We ran hybrid DFT (HSE06) on Ni at the Ga position (Ni_{Ga}) in GaP and found that its shortest Ni–P separation, defect charge 0 is 2.28 angstrom, its off-centre displacement of the Ni atom at charge 0 is 0.08 angstrom, its shortest Ni–P separation, defect charge -1 is 2.29 angstrom, its off-centre displacement of the Ni atom at charge -1 is 0.11 angstrom, its shortest Ni–P separation, defect charge -2 is 2.25 angstrom and its off-centre displacement of the Ni atom at charge -2 is 0.05 angstrom.
We ran HSE06 (relaxed in HSE06) on a-In-Ga-O (In:Ga = 1:2) containing an O_i defect (remark: a learned potential made the glass; not checked against measurements, and a related check on crystals missed) and found that its standard deviation over sites of the effective correlation energy U is 0.46 eV.
When the reaction Hf(NMe2)3* + F* → Hf vacancy + HfF(NMe2)3(g) at a top Hf atom (originally bonded to already come out onto the surface, 6.3 Å from its site, and has 6 F) on surface-fluorinated monoclinic HfO₂(1̄11) (F coverage: 18.3 atoms/nm²) (surface: rebuilt, cell area: 1.31 nm²) is calculated with ωB97M-V//r²SCAN+rVV10 (remark: not checked against measurements; the surface has many rebuilt forms, and lower ones may exist; the surface is metastable, as it has a lower form), the etch product desorption energy is 3.24 eV.
When a Ga atom (bonded to 6 O; 3.78 Å from the defect) at an O vacancy holding one H (charge +1; as H on metal; the missing O was bonded to 2 In and 1 Ga; nearest metals Ga at 1.7 Å, In at 2.1 Å, In at 3.3 Å, In at 3.5 Å and Ga at 3.6 Å) in a-In–Ga–Zn–O with cation ratio In:Ga:Zn = 2:3:1 is calculated with LAK on r²SCAN geometries (remark: such values missed their lab check; a learned potential made the glass), the C_Q(⁷¹Ga) is 5.2 MHz.
We ran DFT (r2SCAN) on a MgO(311) slab (space group Fm3̄m) (16.4 Å slab, with a stepped cut in a cell of 5.14 × 5.93 Å at 107°, for the outermost Mg atom) (remark: may depend on the slab's thickness) and found that its Bader charge is 1.63 e and its minimum Mg-O distance is 1.866 angstrom.
We ran ωB97M-V//ωB97X-D3(BJ) on gaseous AsBr3 (name: arsenic tribromide) (remark: not checked against measurements) and found that its adiabatic ionization energy is 9.76 eV, its EA_vert is 0.64 eV, its adiabatic EA is 2.01 eV and its negative-ion vertical detachment energy is 4.01 eV.
We ran hybrid DFT (HSE06) on near-interface V_O, monoclinic HfO₂(001) on amorphous SiO₂ (interface 1, depth 3.4 Å into a-SiO₂, 2 silicon neighbors) (remark: one site in one model; one charge is only metastable; this method missed its lab check; includes rebonding) and found that its configuration-coordinate difference ΔQ between the 0 and -2 charge states is 20.6 amu^½ Å.
We ran PBEsol on r²SCAN+rVV10 geometries on Ruddlesden-Popper Ca2TiO4 ((001) film at 0% biaxial strain, space group Pbca, the ideal Ruddlesden-Popper cell's axes a ≤ b) (remark: not checked against measurements) and found that its ⟨Z*_aa⟩ of Ca is 2.32 e, its bb component of the Born effective charge tensor averaged over Ca sites is 2.32 e, its average Born effective charge of Ca along the c axis is 2.68 e, its ⟨Z*_aa⟩ of Ti is 6.82 e, its bb component of the Born effective charge tensor averaged over Ti sites is 6.82 e and its average Born effective charge of Ti along the c axis is 5.22 e.
We ran r²SCAN+rVV10 on the etch step (*Ge)SiI3 + I2(g) → *GeI + SiI4(g) (I2 breaking the last Si-Ge back bond) on Ge(111) with a monolayer of H (one on each outermost Ge atom) (cell area 1.25 nm²) (remark: not checked against measurements) and found that its initial-state adsorption energy E_ad (negative for binding) is -0.51 eV, its overall reaction energy (isolated reactants to isolated products) is -1.30 eV, its energy of reaction from infinitely separated reactants to surface-bound products prior to desorption is -1.72 eV and its desorption energy of the gas-phase product is 0.42 eV.
When an interstitial O₂ molecule in a-InZnO with In:Zn = 5:1 (cavity-adjacent position occupied in the 0 charge state by spin-triplet O₂, both O atoms uncoordinated by metal, ε_F at the CBM, chemical potential taken from O₂ gas) is calculated with DD-PBE0 (remark: a learned potential made the glass; not checked against measurements, and a related check on crystals missed; without dispersion; one site in one model; includes a lasting rearrangement of the glass), the charged-state formation energy (q = -2) is 0.22 eV.
We ran scalar-relativistic r²SCAN on the magnesium–barium neutral-atom pair in isolation (lowest electronic state found, interaction energy divided by the bare nuclear Coulomb repulsion) (remark: not checked against measurements) and found that its Coulomb screening function at an internuclear distance of 1.1 Å is 0.0101, its Coulomb screening function at an internuclear distance of 1.2 Å is 0.00806, its Coulomb screening function at an internuclear distance of 1.3 Å is 0.00640, its Coulomb screening function at an internuclear distance of 1.4 Å is 0.00500, its Coulomb screening function at an internuclear distance of 1.5 Å is 0.00388 and its Coulomb screening function at an internuclear distance of 1.6 Å is 0.00299.
We ran HISS on a peroxide O-O bond arising from self-trapping of holes (net charge +2) in amorphous In-Ga-Zn-O with [In]:[Ga]:[Zn] = 10:1:1 (residing within a few Å of oxygen at the upper edge of the valence band, initially bound to indium at 2.04, 2.06 and 2.11 Å, E_F at the bottom of the conduction band, relative to the film without defects) (remark: a learned potential made the glass; not checked against measurements, and a related check on crystals missed; one site in one model) and found that its charged-state formation energy (q = +2) is 3.08 eV.
We ran B3LYP-D4/C-PCM with 12 explicit outer waters on the [VOCl(OH)₃]²⁻ anion in water (trigonal bipyramidal, doublet) and found that its d_avg(V–Cl) is 2.494 angstrom, its mean V–O(oxido) bond length is 1.622 angstrom, its mean V–O(hydroxo) distance is 1.938 angstrom, its number of H-bonds donated to outer-shell waters is 2 and its number of H-bonds accepted from outer-shell waters is 8.
When the gas-phase dissociative electron attachment e⁻ + SiMe3(NiPr2) → SiMe2(NiPr2)⁻ + CH3 is calculated with r²SCAN-D4//ωB97X-D3(BJ) (remark: not checked against measurements), the thermochemical onset at 0 K is 2.73 eV.
We ran DD-PBE0 on missing oxygen atom in amorphous In-Ga oxide with an In-to-Ga atomic ratio of 1:5 (mean over samples) (remark: a learned potential made the glass; not checked against measurements) and found that its effective long-range hopping barrier with the deepest site as energy zero, charge +2 is 1.61 eV.
We ran CCSD(T)//ωB97X-D3(BJ) on electron-attachment-induced SiH₃ loss from gas-phase Si(SiH₃)Cl₃ giving SiCl₃⁻ (remark: not checked against measurements) and found that its thermochemical onset at 0 K is 0.41 eV.